Simulation summary

[r2SCAN+rVV10] bilayer of MoSSe (Se-Mo-S from the bottom) on MoSSe (S-Mo-Se from the bottom) midway between AbA BcB and AbA CaC stacking, registry given bottom first, anions in caps, symmetric dual-gate FET doping, electronic T = 300 K, frozen ions (remark: not checked against measurements): electronic free-energy difference ΔF from the AbA BcB configuration at 3×10¹³ electrons/cm² = 13.09 meV per unit cell
[DFT-LDA] midpoint geometry between the AbA-BcB and AbA-CaC stacking orders of R-type bilayer MoSe2, registry given bottom first, anions in caps, symmetric dual-gate FET doping, electronic T = 300 K, frozen ions (remark: not checked against measurements): electronic free-energy difference ΔF from the AbA BcB configuration at 3×10¹³ electrons/cm² = 20.33 meV per unit cell